orthorhombic LaYNiCu (Amm2), (010) facet, 5.6-Å-thick slab; MACE-MPA-0 (machine-learned potential); surface energy σ: 1.0 J/m2
rhombohedral V2RhC (R3m), (11-20) facet, 7.1-Å-thick slab; r2SCAN; surface energy σ: 3.0 J/m2
orthorhombic WMo2Si6 (Fmmm), (001) facet, 6.8-Å-thick slab; r2SCAN; surface energy σ: 2.3 J/m2
orthorhombic CoFe (Cmme), (010) facet, 4.0-Å-thick slab; PBEsol; surface energy σ: 2.6 J/m2
trigonal HfTaCN (P3m1), (11-20) facet, 4.6-Å-thick slab; PET-MAD-S 1.6 (machine-learned potential); surface energy σ: 3.3 J/m2
trigonal Hf3ZrBi2As2 (P3m1), (11-20) facet, 9.8-Å-thick slab; WC (remark: doubtful: it includes the strain energy of another functional's geometry); surface energy σ: 1.6 J/m2
BaAl2S4 (P4/nbm), (100) surface, 15.3 Å film; r2SCAN+SOC (remark: doubtful: it includes the strain energy of another functional's geometry); surface energy σ: 0.3 J/m2
monoclinic Cs3BAs2 (C2/c), (110) facet, 13.5-Å-thick slab; r2SCAN+SOC (remark: doubtful: it includes the strain energy of another functional's geometry); surface energy σ: 0.2 J/m2
monoclinic Ti3Se4 (C2/m), (110) facet, 13.3-Å-thick slab; PET-OMat-S (machine-learned potential); surface energy σ: 0.7 J/m2
tetragonal Ba2SrFeO6 (I4/m), (100) facet, 5.9-Å-thick slab; r2SCAN (remark: doubtful); surface energy σ: 0.9 J/m2
monoclinic Ca3Ni2Ga3 (C2/m), (010) facet, 8.2-Å-thick slab; MACE-MPA-0 (machine-learned potential); surface energy σ: 1.0 J/m2
monoclinic Rb2Se5 (C2/m), (010) facet, 8.5-Å-thick slab; WC; surface energy σ: 0.3 J/m2
rhombohedral V3Mo3Si2 (R32), (10-10) facet, 9.7-Å-thick slab; HSE12s (remark: doubtful: it includes the strain energy of another functional's geometry); surface energy σ: 3.1 J/m2
monoclinic MnZrS3 (P2_1/m), (001) facet, 14.4-Å-thick slab; MACE-MPA-0 (machine-learned potential); surface energy σ: 0.3 J/m2
Sc2Zr2O7 (C2/m), (110) surface, 15.8 Å film; HSE06 (remark: doubtful: the reference from which the result counts may be unsound); surface energy σ: 0.7 J/m2
Ti7Cr6 (R-3m), (10-11) surface, 4.1 Å film; HSE06 (remark: doubtful: it includes the strain energy of another functional's geometry); surface energy σ: 2.5 J/m2
ScAg8Zn2 (C2/m), (110) surface, 7.9 Å film; r2SCAN; surface energy σ: 1.2 J/m2
tetragonal HfTaNb (I4mm), (100) facet, 8.4-Å-thick slab; HSE06 (remark: doubtful: it includes the strain energy of another functional's geometry); surface energy σ: 2.1 J/m2
Hf2ZrC2N (P-3m1), (11-20) surface, 9.8 Å film; GAM (remark: doubtful: it includes the strain energy of another functional's geometry); surface energy σ: 3.1 J/m2
cubic BaAgAlH6 (F-43m), (110) facet, 8.1-Å-thick slab; PET-MAD-S 1.6 (machine-learned potential); surface energy σ: 0.4 J/m2
RuIrO4 (I41md), (100) surface, 9.5 Å film; LDA (remark: doubtful: it includes the strain energy of another functional's geometry); surface energy σ: 2.0 J/m2
monoclinic CaY3Zr2N6 (C2/m), (100) facet, 21.3-Å-thick slab; r2SCAN; surface energy σ: 1.3 J/m2
orthorhombic MgPb2S3 (Immm), (100) facet, 7.9-Å-thick slab; r2SCAN+rVV10; surface energy σ: 0.6 J/m2
Sr2Pt2Pd2P3 (I-4m2), (100) surface, 8.3 Å film; r2SCAN+D3(BJ)-ATM (remark: doubtful: it includes the strain energy of another functional's geometry); surface energy σ: 1.4 J/m2